Simulation summary

compound & symmetry & system & method & remark & result \\
\hline
bixbyite In2O3 & Ia-3 & Ru on In's site, on the 8a site with 6 O neighbours at a mean 2.18 Å & r²SCAN with HSE06 band edges & - & no-phonon line energy for hole trapping by the defect in charge state +1 1.68 eV; Franck-Condon shift dFC for capture of a hole by a center of charge +1 0.54 eV; average phonon energy ⟨ħω⟩ for hole trapping at a defect of charge +1 64 meV; S (Huang–Rhys, lower bound) for h⁺ capture at q = +1 8.5; classical activation energy for non-radiative capture of a hole by the defect with charge +1 0.60 eV; full width at half maximum of the emission band at 300 K for hole capture at charge +1 0.48 eV \\
ordered Ga0.125Al0.875N & Cm, No. 8 & gallium-site sodium, an ordered alloy & r²SCAN with HSE06 band edges + a polaron self-interaction correction & - & zero-phonon transition energy for electron capture by the q = -1 defect 3.00 eV; lattice relaxation energy for electron capture by the -1 charge state 0.66 eV; average phonon energy ⟨ħω⟩ for electron trapping at a defect of charge -1 78 meV; S (Huang–Rhys, lower bound) for e⁻ capture at q = -1 8.4; classical nonradiative multiphonon (NMP) barrier for electron capture in charge state -1 2.07 eV; PL FWHM (300 K, electron capture, initial charge -1) 0.56 eV \\
4H-SiC & - & argon interstitial & DD-RSH-CAM & the carriers may be the host's own; a lower state may be missing; a charge may not be stable; this method missed its lab check on levels & no-phonon line energy for hole trapping by the defect in charge state 0 1.72 eV; Franck-Condon shift dFC for capture of a hole by a center of charge 0 0.65 eV; average phonon energy ⟨ħω⟩ for hole trapping at a defect of charge 0 87 meV; S (Huang–Rhys, lower bound) for h⁺ capture at q = 0 7.5; classical activation energy for non-radiative capture of a hole by the defect with charge 0 0.45 eV; emission peak energy for radiative hole capture in charge state 0 1.08 eV \\
monoclinic As2Se3 & P21/c & interstitial C & DD-RSH-CAM & a lower state may be missing; this method missed its lab check on levels & no-phonon line energy for hole trapping by the defect in charge state -1 1.26 eV; Franck-Condon shift dFC for capture of a hole by a center of charge -1 0.34 eV; emission peak energy for radiative hole capture in charge state -1 0.92 eV; full width at half maximum of the emission band at 300 K for hole capture at charge -1 0.34 eV \\
wurtzite GaN & - & nitrogen-site carbon & DD-RSH-CAM & this method missed its lab check on levels & zero-phonon transition energy for electron capture by the q = 0 defect 2.43 eV; lattice relaxation energy for electron capture by the 0 charge state 0.63 eV; average phonon energy ⟨ħω⟩ for electron trapping at a defect of charge 0 63 meV; S (Huang–Rhys, lower bound) for e⁻ capture at q = 0 10.1; classical nonradiative multiphonon (NMP) barrier for electron capture in charge state 0 1.28 eV; Eem (radiative e⁻ capture, initial charge 0) 1.80 eV \\
rhombohedral GeTe & - & germanium-site chromium & r²SCAN+rVV10 with HSE06 band edges & this method missed its lab check on levels & no-phonon line energy for hole trapping by the defect in charge state -1 0.47 eV; Franck-Condon shift dFC for capture of a hole by a center of charge -1 0.06 eV; full width at half maximum of the emission band at 300 K for hole capture at charge -1 0.14 eV \\
beta-MoSi2 & P6_222, No. 180 & tantalum interstitial & r²SCAN with HSE06 band edges & an unsure finite-size correction; a lower state may be missing; the guest may have taken a host atom's site; this method missed its lab check on levels & no-phonon line energy for hole trapping by the defect in charge state -1 0.30 eV \\
trigonal Te & P3121 & interstitial H & HSE06 & an unsure finite-size correction; a charge may not be stable; this method missed its lab check on levels & no-phonon line energy for hole trapping by the defect in charge state 0 0.56 eV; Franck-Condon shift dFC for capture of a hole by a center of charge 0 0.38 eV \\
2H-MoS2 & P63/mmc & Pd on Mo's site & HSE06 & a less sure level; a lower state may be missing & zero-phonon transition energy for electron capture by the q = 0 defect 0.88 eV; lattice relaxation energy for electron capture by the 0 charge state 0.14 eV; average phonon energy ⟨ħω⟩ for electron trapping at a defect of charge 0 26 meV; S (Huang–Rhys, lower bound) for e⁻ capture at q = 0 5.3; classical nonradiative multiphonon (NMP) barrier for electron capture in charge state 0 1.02 eV; Eem (radiative e⁻ capture, initial charge 0) 0.74 eV \\
h-BN & - & boron-site gadolinium & DD-RSH-CAM & - & zero-phonon transition energy for electron capture by the q = +1 defect 5.39 eV; lattice relaxation energy for electron capture by the +1 charge state 0.88 eV; average phonon energy ⟨ħω⟩ for electron trapping at a defect of charge +1 110 meV; classical nonradiative multiphonon (NMP) barrier for electron capture in charge state +1 5.80 eV; Eem (radiative e⁻ capture, initial charge +1) 4.51 eV; PL FWHM (300 K, electron capture, initial charge +1) 0.74 eV \\
monoclinic HfO2 & P2_1/c, No. 14 & oxygen-site hydrogen, on the 4e site with 3 Hf + 1 O neighbours at a mean 2.19 Å & HSE06 & a charge may not be stable; this method missed its lab check on levels & no-phonon line energy for hole trapping by the defect in charge state 0 5.26 eV; Franck-Condon shift dFC for capture of a hole by a center of charge 0 1.02 eV; average phonon energy ⟨ħω⟩ for hole trapping at a defect of charge 0 66 meV; S (Huang–Rhys, lower bound) for h⁺ capture at q = 0 15.6; classical activation energy for non-radiative capture of a hole by the defect with charge 0 4.40 eV; emission peak energy for radiative hole capture in charge state 0 4.24 eV \\
cubic diamond (C) & - & substitutional silver & DD-RSH-CAM & - & no-phonon line energy for hole trapping by the defect in charge state -1 3.58 eV; Franck-Condon shift dFC for capture of a hole by a center of charge -1 0.14 eV; average phonon energy ⟨ħω⟩ for hole trapping at a defect of charge -1 105 meV; S (Huang–Rhys, lower bound) for h⁺ capture at q = -1 1.3; classical activation energy for non-radiative capture of a hole by the defect with charge -1 21.46 eV; emission peak energy for radiative hole capture in charge state -1 3.44 eV \\
cubic Y2O3 & - & yttrium-site silver, on the 8a site with 6 O neighbours at a mean 2.28 Å & HSE06 & - & zero-phonon transition energy for electron capture by the q = -1 defect 3.27 eV; lattice relaxation energy for electron capture by the -1 charge state 1.28 eV; average phonon energy ⟨ħω⟩ for electron trapping at a defect of charge -1 54 meV; S (Huang–Rhys, lower bound) for e⁻ capture at q = -1 23.7; classical nonradiative multiphonon (NMP) barrier for electron capture in charge state -1 0.78 eV; Eem (radiative e⁻ capture, initial charge -1) 1.99 eV \\
beta-Si3N4 & P63/m & Zr on Si's site & r²SCAN with HSE06 band edges & - & no-phonon line energy for hole trapping by the defect in charge state -1 4.55 eV; Franck-Condon shift dFC for capture of a hole by a center of charge -1 1.01 eV; average phonon energy ⟨ħω⟩ for hole trapping at a defect of charge -1 91 meV; S (Huang–Rhys, lower bound) for h⁺ capture at q = -1 11.1; classical activation energy for non-radiative capture of a hole by the defect with charge -1 3.11 eV; full width at half maximum of the emission band at 300 K for hole capture at charge -1 0.73 eV \\
ordered Sc0.125Al0.875N & Cm, No. 8 & aluminum-site zinc, an ordered alloy, on the 2a site with 4 N neighbours at a mean 1.91 Å & DD-RSH-CAM & a lower state may be missing; this method missed its lab check on levels & zero-phonon transition energy for electron capture by the q = 0 defect 4.53 eV; lattice relaxation energy for electron capture by the 0 charge state 0.70 eV; average phonon energy ⟨ħω⟩ for electron trapping at a defect of charge 0 73 meV; S (Huang–Rhys, lower bound) for e⁻ capture at q = 0 9.6; classical nonradiative multiphonon (NMP) barrier for electron capture in charge state 0 5.24 eV; Eem (radiative e⁻ capture, initial charge 0) 3.83 eV \\
alpha-Al2O3 & R-3c, No. 167 & aluminum-site beryllium & DD-RSH-CAM & this method missed its lab check on levels & zero-phonon transition energy for electron capture by the q = 0 defect 7.33 eV; lattice relaxation energy for electron capture by the 0 charge state 1.64 eV; average phonon energy ⟨ħω⟩ for electron trapping at a defect of charge 0 78 meV; S (Huang–Rhys, lower bound) for e⁻ capture at q = 0 20.9; classical nonradiative multiphonon (NMP) barrier for electron capture in charge state 0 4.95 eV; Eem (radiative e⁻ capture, initial charge 0) 5.69 eV \\